First-principles data

tantalum carbide (TaC) [Fm-3m], tensile loading in the [110] direction, uniaxial stress state by PBEsol (remark: the same calculation in r2SCAN missed its lab check; in r2SCAN an instability sets in before the peak) => ideal tensile strength (first peak of the true stress) 65.7 GPa
molybdenum (Mo) [Im-3m], pair formed by an off-center F_Mo substitutional defect and an interstitial B atom, 108-site cell, pair separation 2.26 Å, no common host neighbours, B with 5 and F with 5 Mo neighbours by r²SCAN => displacement of F off the lattice site 1.20 Å
amorphous In-Ga-Zn oxide (In:Ga:Zn = 2:3:1), O atom (bonded to 2 Ga and 1 Zn; 2.62 Å from the defect) at interstitial H (charge -1; as a hydroxyl; nearest metals Ga at 2.6 Å, Ga at 2.6 Å, Ga at 2.8 Å, Ga at 3.4 Å and Zn at 3.4 Å) by r²SCAN (remark: such values missed their lab check; a learned potential made the glass; it may ionize in a larger cell; metals trap two of the electrons, and in HSE06 such forms are almost never as stable as charge +1) => quadrupole coupling C_Q of ¹⁷O 4.39 MHz, field-gradient asymmetry η 0.81
beta-Ga2O3 [C2/m], Hf on Ga's site next to Zn on Ga's site, charge 0, on the Ga site with 6 O at 1.94 to 2.07 Å, atom: Zn with 6 O at 1.99 to 2.29 Å, part of the defect by r²SCAN => Bader charge of Zn (ground state) 1.38 e
fluorinated monoclinic HfO2(-111), with 18.3 F per nm², reaction Hf(Me2amd)2* + F* + H(Me2amd)(g) → Hf(Me2amd)3* + HF(g) (Me2amd = N,N'-dimethylacetamidinate) at a top Hf atom (originally bonded to 6 F; already out on the surface, 6.3 Å from its lattice site), in a rebuilt form of the surface, 1.31 nm² cell by RPBE//r2SCAN+rVV10 (remark: not checked against measurements; includes a rearrangement of the surface; the surface has many rebuilt forms, and lower ones may exist; the surface is metastable, as it has a lower form) => reaction energy of the ligand's uptake 2.11 eV
C [Fd-3m], Co on C's site, charge -2, 3 unpaired electrons by HSE06 (partly with r2SCAN force constants) + T-matrix (remark: not checked against measurements; leaves out scattering by the defect's spin or reorientation; from a small supercell, whose images affect the defect strongly) => lowest resonant phonon-scattering frequency (sharp or broad, from the scattering phase shifts) 8.3 THz
Ge monovacancy near the interface between SiO2 and Ge(001), Ge side of interface 1, 4.9 Å in, site bound to 4 Ge by r²SCAN (remark: one site in one model; not converged with the cell's size; the same calculation in HSE06 missed its lab check) => effective correlation energy U (charge -1) 0.17 eV, effective correlation energy U (charge -2) 0.46 eV
a-In–Ga–Zn–O with cation ratio In:Ga:Zn = 1:1:4, O atom (of those within 4 Å) whose 1s level changes most at an O vacancy (charge 0) by LAK with a full core hole on r2SCAN geometries (remark: such values missed their lab check; a learned potential made the glass; some sites may ionize in a larger cell; some sites include a lasting rearrangement of the glass) => centroid of the O K-edge absorption (over 528 to 548 eV, with 1 eV broadening, calibrated to ZnO's measured peak, mean over the 5 sites where it's bonded to 1 Ga and 3 Zn) 538.52 eV, centroid of the O K-edge absorption (over 528 to 548 eV, with 1 eV broadening, calibrated to ZnO's measured peak, mean over the 3 sites where it's bonded to 2 In and 2 Zn) 538.46 eV, centroid of the O K-edge absorption (over 528 to 548 eV, with 1 eV broadening, calibrated to ZnO's measured peak, mean over the 3 sites where it's bonded to 1 In, 1 Ga and 2 Zn) 538.67 eV, centroid of the O K-edge absorption (over 528 to 548 eV, with 1 eV broadening, calibrated to ZnO's measured peak, mean over the 5 sites where it's bonded to 4 Zn) 538.42 eV, shift of the onset of the O K-edge absorption (relative to the same atom without the defect, mean over 25 sites) -0.23 eV, shift of the onset of the O K-edge absorption (relative to the same atom without the defect, lowest of 25 sites) -0.71 eV